{"compound": "AlNiS2", "space_group": "No. 24", "method": "DFT-r2SCAN", "bulk modulus B0 [GPa]": 91}
{"compound": "CrO4Sn", "space_group": "No. 12", "method": "r2SCAN+U", "elastic stiffness constant C46 [GPa]": 5.1}
{"compound": "NaNb10O18", "space_group": "No. 14", "method": "DFT-r2SCAN", "effective mass of electrons [m₀]": 1.20}
{"compound": "UIr", "space_group": "Cmcm", "method": "DFT-r2SCAN", "DOS(EF) [per eV per atom]": 1.46}
{"compound": "HoN2Tb", "space_group": "No. 166", "method": "DFT-r2SCAN", "shortest Ho–N distance [angstrom]": 2.43, "shortest Tb–N distance [angstrom]": 2.45}
{"compound": "EuTl3", "space_group": "No. 221", "method": "DFT-r2SCAN", "net spin moment [μB/atom]": 0.00}
{"compound": "C15H14N2O3", "space_group": "No. 15", "method": "r2SCAN + SOC", "electronic band gap at the r2SCAN+SOC level [eV]": 2.92}
{"compound": "In2Sc5", "space_group": "No. 166", "method": "DFT-r2SCAN", "volume magnetization μ0M [T]": 0.042, "spin polarisation at the Fermi level [%]": -11}
{"compound": "AlPtZn2", "space_group": "No. 194", "method": "DFT-r2SCAN", "theoretical energy gap including spin-orbit interaction [eV]": 0.00}
{"compound": "VP3", "space_group": "Imm2", "method": "DFT-r2SCAN", "absorptive part of the interband relative permittivity at 0.5 eV": 26, "absorptive part of the interband relative permittivity at 0.75 eV": 14, "absorptive part of the interband relative permittivity at 1 eV": 13, "absorptive part of the interband relative permittivity at 1.25 eV": 14, "absorptive part of the interband relative permittivity at 1.5 eV": 16, "absorptive part of the interband relative permittivity at 2 eV": 16}
{"compound": "K2Sc2Se6U", "space_group": "No. 12", "method": "r2SCAN+rVV10", "modulus of the U atomic spin moment with SO coupling [Bohr magnetons]": 1.84}
{"compound": "C14H15ClCuN2O7", "space_group": "P-1", "method": "r2SCAN+rVV10", "n(C 2p) per atom summed over filled states": 2.6, "VBM-referenced center of mass of the occupied C 2p partial DOS [eV]": -5.36, "n(O 2p) per atom summed over filled states": 4.7, "VBM-referenced center of mass of the occupied O 2p partial DOS [eV]": -3.91, "n(Cl 3p) per atom summed over filled states": 5.6, "VBM-referenced center of mass of the occupied Cl 3p partial DOS [eV]": -1.58}
{"compound": "Ba2Sn2Sr", "space_group": "No. 127", "method": "DFT-r2SCAN", "mean Ba Bader volume [Å3]": 33.4, "mean Sr Bader volume [Å3]": 31.0, "mean Sn Bader volume [Å3]": 52.8}
{"compound": "Ti6FeSb2", "space_group": "P-62m", "method": "DFT-r2SCAN", "(ρλ)_max (worst transport axis) [×10⁻¹⁶ Ω m²]": 45.7, "spin polarization P of the electric current [%]": 18}
{"compound": "Se7TeZn8", "space_group": "No. 216", "method": "DFT-r2SCAN", "me* (DOS) [m₀]": 0.13, "NC (300 K) [per cm³]": 1.2e+18, "energy separation to the next conduction band [eV]": 1.01, "mh* [m₀]": 0.64, "hole DOS mass mdh [m₀]": 1.8, "valence band effective density of states Nv at 300 K [per cm³]": 6.1e+19}
{"compound": "Mg3PdY", "space_group": "No. 11", "method": "DFT-r2SCAN", "(ρλ)_max (worst transport axis) [×10⁻¹⁶ Ω m²]": 22.0}
{"compound": "Au3Ge", "space_group": "Pmm2", "method": "DFT-r2SCAN", "formation energy [eV per atom]": 0.15}
{"compound": "C6H16Cl2N2O3", "space_group": "No. 4", "method": "r2SCAN + SOC", "spin-orbit-induced spin splitting in the valence band [meV]": 0.00, "magnitude of the conduction-band spin splitting [meV]": 0.00}
{"compound": "AgO3Se", "space_group": "No. 2", "method": "r2SCAN+rVV10", "shortest Se–O distance [angstrom]": 1.71, "shortest Ag–O distance [angstrom]": 2.14}
{"compound": "PdSe2Sn", "space_group": "No. 31", "method": "DFT-r2SCAN", "elastic stiffness constant C44 [GPa]": 50.8, "elastic stiffness constant C55 [GPa]": 32.5, "elastic stiffness constant C66 [GPa]": 26.1}
{"compound": "Ag4Mg2ScY", "space_group": "No. 166", "method": "DFT-r2SCAN", "plasma frequency [eV]": 4.94, "Fermi-surface rms average of vF [×10⁵ m/s]": 5.45, "figure of merit ρ0λ [×10⁻¹⁶ Ω m²]": 11.9, "smallest principal plasma frequency [eV]": 4.81, "largest principal plasma frequency [eV]": 5.00, "resistivity–mean free path product along the best axis [×10⁻¹⁶ Ω m²]": 11.4}
{"compound": "BaF5Ga", "space_group": "No. 19", "method": "DFT-r2SCAN", "∂Eg/∂p [meV/GPa]": 70.3, "theoretical dE_g/d ln V [eV]": -3.06, "theoretical aV (lowest direct gap) [eV]": -3.12, "bulk modulus (K) [GPa]": 43.6}
{"compound": "CHf2Tl", "space_group": "No. 194", "method": "DFT-r2SCAN", "modulus of rigidity [GPa]": 93.1, "Young's modulus (Y) [GPa]": 228, "Poisson ratio (ν)": 0.22, "theoretical density [g cm⁻³]": 13.4, "bulk modulus (K) [GPa]": 138, "A^U": 0.16, "experiment": "density 13.65 g/cm³ (M2AX (211 MAX phase), theoretical density from lattice parameters)"}
{"compound": "EuCm3V4O16", "space_group": "No. 21", "method": "DFT-r2SCAN", "shortest V–O distance [angstrom]": 1.71, "shortest Eu–O distance [angstrom]": 2.37, "shortest Cm–O bond length [angstrom]": 2.38}
{"compound": "Ba2S6TiZr", "space_group": "No. 166", "method": "r2SCAN shifted to the HSE06 gap", "long-wavelength limit of the optical refractive index n∞": 3.06, "optical dielectric constant": 9.36, "optical constant n at 589 nm": 3.20, "long-wavelength birefringence": 0.104, "double refraction for 589 nm light": 0.349, "E_onset (direct absorption, α = 1/μm) [eV]": 1.18}
{"compound": "AsBaCaMgSb", "space_group": "No. 36", "method": "r2SCAN+rVV10 shifted to the HSE06 gap", "index of refraction along a at a wavelength of 589 nm": 3.73, "nb(589 nm)": 3.83, "real part of the refractive index for E ∥ c at 589 nm": 3.46}
{"compound": "CaMn2O12Sr3Ti2", "space_group": "No. 35", "method": "r2SCAN+U", "valence band effective density of states Nv at 300 K [per cm³]": 1.7e+20, "splitting between the top valence band and the next same-spin band [eV]": 0.00, "energy separation between the spin-up and spin-down valence-band maxima [eV]": 0.07}
{"compound": "F6FrVZn", "space_group": "No. 74", "method": "r2SCAN+U", "average net Bader charge per Fr atom [e]": 0.96, "average net Bader charge per Zn atom [e]": 1.54, "average net Bader charge per V atom [e]": 2.13, "average net Bader charge per F atom [e]": -0.77}
{"compound": "CuPtO2", "space_group": "Pmmm", "method": "r2SCAN+U", "maximum sphere-projected spin moment [Bohr magnetons]": 0.42}
{"compound": "Ca3Li2NpO6", "space_group": "No. 12", "method": "DFT-r2SCAN", "me* (DOS) [m₀]": 25, "NC (300 K) [per cm³]": 3.1e+21, "CB1–CB2 separation within the CBM spin channel [eV]": 0.10, "hole DOS mass mdh [m₀]": 23, "valence band effective density of states Nv at 300 K [per cm³]": 2.7e+21, "splitting between the top valence band and the next same-spin band [eV]": 0.00}
{"compound": "Pr3OsI3", "space_group": "P21/m", "method": "r2SCAN+rVV10", "electron effective mass along [010] [m₀]": 0.51, "effective electron mass at 2° to the a* axis [m₀]": 2.1, "electron mass 2° off the c-axis [m₀]": 5.8}
{"compound": "Br6LiMoTl", "space_group": "No. 147", "method": "r2SCAN+U+rVV10", "effective mass of electrons [m₀]": 4.40}